At the B2GP-PLYP-D3(BJ)//ωB97X-D3(BJ) level, the dissociation of an isolated SbCl2I molecule into SbClI and Cl⁻ upon capture of a free electron (remark: not checked against measurements) shows a thermodynamic energy threshold E_thr at 0 K of -0.27 eV.

According to B2GP-PLYP-D3(BJ)//ωB97X-D3(BJ), the BI⁺ + H + 2e⁻ channel in electron ionization of gaseous BHI (remark: not checked against measurements) has a thermodynamic energy threshold E_thr at 0 K of 12.02 eV.

At the PBE0-D3(BJ)//ωB97X-D3(BJ) level, the gas-phase dissociative ionization e⁻ + GaMe(NiPr2) → GaMe + NiPr2⁺ (rearranged) + 2 e⁻ (remark: not checked against measurements) shows a thermodynamic energy threshold E_thr at 0 K of 6.64 eV.

At the r²SCAN-D4//ωB97X-D3(BJ) level, the dissociation of an isolated ZrCl4(PH3) molecule into ZrCl3(PH3) and Cl⁻ upon capture of a free electron (remark: not checked against measurements) shows a thermodynamic energy threshold E_thr at 0 K of 1.15 eV.

According to r²SCAN-D4//ωB97X-D3(BJ), the gas-phase DEA reaction HfF2(NH2) + e⁻ → HfF(NH2)⁻ + F (remark: not checked against measurements) has a thermodynamic energy threshold E_thr at 0 K of 6.55 eV.

At the ωB97M-V//ωB97X-D3(BJ) level, the process TaCl4(NSi2H6)(g) + e⁻ → TaCl3(NSi2H6)(g) + Cl⁺(g) + 2e⁻ (remark: not checked against measurements) shows a thermodynamic energy threshold E_thr at 0 K of 16.81 eV.

At the CCSD(T)//ωB97X-D3(BJ) level, the Sn(OH)⁺ + O + 2e⁻ channel in electron ionization of gaseous SnO(OH) (remark: not checked against measurements) shows a thermodynamic energy threshold E_thr at 0 K of 10.21 eV.

According to ωB97M-V//ωB97X-D3(BJ), the gas-phase dissociative electron attachment e⁻ + Ru(CO)3(NMe3) → Ru(CO)2(NMe3)⁻ + CO (remark: not checked against measurements) has a thermodynamic energy threshold E_thr at 0 K of 1.12 eV.